DFT results

ωB97M-V with measured sublimation enthalpies predicts that the reaction 1/3 Al(CH3)3(g) + 1/3 [CuCl]3(g) → Cu(s) + 1/3 AlCl3(g) + CH3(g) (remark: this method missed its lab check) has a reaction enthalpy at 298 K of 0.66 eV.
r2SCAN+rVV10 predicts that Mg_2 on clean TiC(100) (energetically best arrangement flat on the substrate) has a shortest Mg-Mg bond length in the cluster of 2.81 Å, a nearest-neighbor distance to a surface C atom of 2.13 Å, a μ_spin(cluster), Hirshfeld of 0.0 μB and an energy to detach the cluster from the support with its shape held frozen (positive if bound) of 2.99 eV.